According to ωB97X-D3(BJ), the gas-phase Co(CH2CHCH2)(CO)2 + CH3CH2I → Co(CH2CHCH2)(C2H5)I(CO)2 oxidative addition transition state (singlet path) has an imaginary frequency magnitude of 408 cm⁻¹ and a Σq_Hirshfeld (atoms of reactant 1) of -0.04 e.

According to hybrid DFT (HSE06), a substitutional beryllium impurity at the aluminum site in alpha-aluminium oxide (R-3c, no. 167) (charge +1, spin 1, about C1 symmetry, nucleus: O with 4 Al at 1.87 to 2.03 Å, 2.48 Å from the atom with the most spin) has a ¹⁷O isotropic hyperfine coupling constant of -8.77 MHz, a ¹⁷O dipolar hyperfine coupling T (A∥ = a_iso + 2T) of -10.6 MHz, an eQV_zz/h at the ¹⁷O nucleus of -0.95 MHz, a η_Q of 0.84, a Voronoi spin population of the atom of 0.120 electrons and a s-projected spin magnetization within the atom's PAW sphere of 0.003 electrons.

At the HSE06 on r2SCAN+rVV10 geometries level, antipolar Pbca HfO2 with a cation-site La fraction of 6.25% and O-site vacancy fractions of 1.56% compensating plus 1.56% uncompensated (stress-free, one quasi-random Hf30La2O62 cell) (remark: not checked against measurements) shows a HOMO energy relative to the polar Pca2_1 phase, anion-aligned of 0.11 eV and a conduction band minimum relative to that of the polar Pca21 phase (aligned at the anions) of 0.12 eV.

According to rev-vdW-DF2//r2SCAN+rVV10, adsorption system of H2O2 on hydroxylated In2O3(111) (bixbyite), 3.4 bridging OH nm^-2 (coverage 0.56 per nm², intact) (remark: not checked against measurements) has a binding energy to the surface (negative if bound) of -1.32 eV.

At the r2SCAN+rVV10 level, the band of the Ru-C stretch of CH bonded to two C and Ru (mixed with the skeletal bend at CH bonded to two C and Ru; one mode per cell) at the reacting site after the step RuCp2 → Ru(C5H5)* + C5H5* on Ir(111), with a quarter layer of O in fcc hollows (2×2) (1.0 nm² cell) (remark: such values missed their lab check in r2SCAN+rVV10; the product may have lower forms) shows a harmonic frequency of 391 cm⁻¹ and a harmonic frequency with H replaced by D of 370 cm⁻¹.

At the HSE06-D3(BJ)//r2SCAN+rVV10 level, a neutral Ga atom on Si's site in H-covered Si(001)-2×1, strained by −3.0% in its plane (2.22 nm² cell) (remark: its electronic state is in doubt; its k-points omit Γ, so the gap may be too wide) shows a theoretical gap of the thin slab including surface states, with Ga in the top atomic layer of 0.45 eV, an E_HOMO of the slab with Ga in the top atomic layer, referenced to the vacuum level of -5.21 eV, a LUMO of the slab with Ga in the top atomic layer vs. vacuum of -4.76 eV, a theoretical gap of the thin slab with its surface states with Ga in the second atomic layer of 0.27 eV, a slab HOMO level with Ga in the first subsurface atomic layer, relative to vacuum of -5.11 eV and a lowest unoccupied level of the slab with Ga in the second atomic layer, relative to vacuum of -4.84 eV.

At the LC-ωPBE-D3(BJ)/SMD//B3LYP-D4 level, the aqueous cleavage of the Si-O bond of Si(OH)2F-OH by water (helped by H3PO4) (3 further explicit waters, etchant at 1 mol/L, associative path) (remark: this method missed its lab check) shows a fourth transition-state free energy with respect to infinitely separated reactants (silicon–oxygen bond cleavage, 25 °C) of 56.5 kJ/mol and a Gibbs free energy of the product complex relative to the separated reactants at 25 °C of 14.8 kJ/mol.

At the hybrid DFT (HSE06) level, interstitial Pd in rhombohedral Bi2Se3 (R-3m) (remark: a lower state may be missing; a further charge may be stable; a charge may not be stable; this method missed its lab check) shows an upper limit of the stable charge-state range of 3 e.